{"compound": "substrate-free Hf0.5Zr0.5O2 film 6 cation layers thick, cut parallel to the (-111) plane of the monoclinic P21/c crystal", "system": "Hf and Zr in alternate planes, bare, doped with 1 Y for Hf and 1 interstitial H per 44 Å² cell, dopants in the outermost cation layer", "method": "LDA on r2SCAN+rVV10 geometries", "remark": "the same calculation in r2SCAN+rVV10 missed its lab check", "E_seg(Y) relative to the slab's central layers (negative means segregation is preferred) [eV per Y]": -1.550}
{"compound": "suspended 6-cation-layer-thick TiO2 membrane cut parallel to the (101) plane of anatase (I41/amd)", "system": "2×1 lateral cell (39 Å²), no adsorbates, 2 substitutional Y at Ti sites and 1 V_O, dopants in the subsurface cation layer", "method": "PBEsol on r2SCAN+rVV10 geometries", "remark": "the same calculation in r2SCAN+rVV10 missed its lab check", "E_seg(Y) relative to the slab's central layers (negative means segregation is preferred) [eV per Y]": -0.172}